CHC on Co/Si-terminated CoSi(100) by RPBE//rev-vdW-DF2 (remark: the same calculation in rev-vdW-DF2 missed its lab check) → ΔE_form (ref. CH₄(g) and H₂(g)) 3.77 eV
Σ61 (650)[001] symmetric tilt grain boundary in diamond-cubic Si by PBEsol (remark: not checked against measurements; may depend on the cell's size) → interfacial energy of the grain boundary 0.521 J/m²
reaction of surface-bound HfI₂ with one hydrogen adatom to yield HfI and HI, both adsorbed, on the Si-terminated (210) face of HfSi (b axis shortest, a axis longest) by RPBE//rev-vdW-DF2 (remark: the saddle is only one stage's, and another may be higher; DFT didn't follow the whole path) → ΔE‡ from the separately adsorbed reactants 2.66 eV
(0001) surface of β-Si₃N₄ with NH₂ and NH coverages of 6.0 and 6.0 nm⁻², Si atom (in Cl2Si; bonded to 2 Cl, and to N of the surface) of the adsorbed product of the step N-SiCl3* + H → N-SiCl2* + HCl (earlier: SiCl4 binds at N-H and loses Cl as HCl), coverage 0.67 per nm² by HSE06 ΔSCF on r2SCAN+rVV10 geometries (remark: not checked against measurements; the product may have lower forms; less sure, as electrons probably drifted into a level that the hole pulls down) → ΔEB(Si 2p3/2) relative to Si bound to 4 Cl in SiCl₄(g) -3.74 eV
layered hexagonal (held flat) Al0.75Sc0.25N with Lu on 4.17% of the cation sites, stress-free, one quasi-random Al34Sc12Lu2N48 cell by r2SCAN+rVV10 (remark: not checked against measurements) → relative energy (wurtzite phase = 0) 118.8 meV per formula unit
monoclinic HfO₂, Taᵢ center, charge 0, spin 1/2, about C1 symmetry, nucleus: Hf with 7 O at 2.03 to 2.26 Å, 5.19 Å from the atom with the most spin by DD-PBE0 on HSE06 geometries (remark: hardly checked against measurements for such a metal; the orbital term is left out, and may be large; the isotropic part lacks core polarization) → isotropic hyperfine coupling constant of ¹⁷⁷Hf 11.2 MHz, b(¹⁷⁷Hf) in A∥ = a + 2b 0.48 MHz
In₀.₅Ga₀.₅As(110)–Al₂O₃ interface structure, Ga atom (bonded to 1 O at 2.12 Å and 3 As at 2.42 to 2.57 Å; 1.0 Å into the In0.5Ga0.5As from the interface) in a stack by PBEsol ΔSCF on HSE06 geometries (remark: atoms' shifts narrowly missed their lab check; one small model of the interface; the alloy is an ordered stand-in) → ΔEB(Ga 2p) referenced to the average line position inside the In₀.₅Ga₀.₅As 0.45 eV, initial-state Ga 2p binding-energy shift with respect to the average line position in the In₀.₅Ga₀.₅As interior 0.17 eV, final-state (relaxation) component of the Ga 2p chemical shift referenced to the mean peak position inside the In₀.₅Ga₀.₅As 0.28 eV
reaction [Al(H₂O)₆]³⁺ + C₂H₆O₂ ⇌ [Al(C₂H₆O₂)(H₂O)₅]³⁺ + H₂O in aqueous solution, ligand, in any protonation state: ethylene glycol by PBE0-D3(BJ)/SMD//B3LYP-D4 with 12 explicit outer waters (remark: the same calculation in ωB97M-V/SMD missed its lab check; the method's mean absolute error on like measurements is 2.2 log units) → lg K for complex formation at 25 °C -1.3
wurtzite ZnO, In(Zn)-V(Zn) pair, charge 0, spin 1/2, about C1 symmetry, nucleus: O with 4 Zn at 1.96 to 1.99 Å, 3.01 Å from the atom with the most spin by DD-PBE0 on HSE06 geometries → ¹⁷O Fermi contact term -3.95 MHz, anisotropic ¹⁷O hyperfine coupling constant b (A∥ = a + 2b) -5.95 MHz, eQV_zz/h at the ¹⁷O nucleus -0.58 MHz, spin density integrated over the atom's Voronoi cell 0.032 electrons
gas-phase dissociation SiMe2(SH)⁺ → SiMe2⁺ + SH by ωB97M-V//ωB97X-D3(BJ) (remark: not checked against measurements) → energy of dissociation at 0 K 4.34 eV
ZB GaN containing 33.3% yttrium (cation basis), stress-free, one quasi-random Ga32Y16N48 cell by HSE06 on r2SCAN+rVV10 geometries (remark: this method missed its lab check) → computed E_gap (counting any defect levels) 3.01 eV
NiSb2 (space group Pnnm), r2SCAN structure, axes c < a < b by r2SCAN+SOC + Boltzmann transport with a constant mean free path (remark: not checked against measurements) → orbital magnetoresistance with the field perpendicular to the current (three-axis average, field × mean free path = 100 T nm) 1.5 %, orbital magnetoresistance with the field perpendicular to the current (three-axis average, field × mean free path = 1000 T nm) 46 %, longitudinal orbital magnetoresistance Δρ/ρ at Bℓ = 100 T nm, averaged over three axes 0.56 %, longitudinal orbital magnetoresistance Δρ/ρ at Bℓ = 1000 T nm, averaged over three axes 13 %
TaSi₂ (space group P6₂22, #180), V(Si) center by RPBE + dilute-defect thermodynamics (remark: the same calculation in r2SCAN missed its lab check on diffusion in compounds) → effective formation energy at 300 °C in the stoichiometric crystal 1.77 eV, effective defect formation energy E_f,eff from the local Arrhenius slope of concentration at 300 °C, off-stoichiometric with 0.2 at.% excess Si 2.66 eV, effective defect formation energy E_f,eff from the local Arrhenius slope of concentration at 300 °C, off-stoichiometric with 0.2 at.% excess Ta 0.75 eV
gas-phase reaction Rh(EtCp)(cod) → Rh(CH3)(cod) + cyclo[C(CH2)CHCHCHCH], cod: 1,5-cyclooctadiene by r2SCAN-D4//PBE0-D3(BJ) (remark: not checked against measurements) → ΔHr(T = 298 K) 305.3 kJ/mol
conversion of [Ni(H₂O)₆]²⁺ to the neutral complex [Ni(SO₃)(H₂O)₅] in aqueous solution by uptake of SO₃²⁻ and loss of H₂O, ligand, in any protonation state: sulfite by ωB97M-V/SMD//B3LYP-D4 with 12 explicit outer waters (remark: this method missed its lab check; the method's mean absolute error on like measurements is 1.8 log units) → lg K for complex formation at 25 °C 7.0, ΔG°_rxn(25 °C) -39.8 kJ/mol
gaseous Hf(OEt)4, name: tetraethoxohafnium by ωB97M-V//ωB97X-D3(BJ) (remark: not checked against measurements; the ion is at best metastable) → EA_ad -0.73 eV, vertical photodetachment energy of the anion 1.13 eV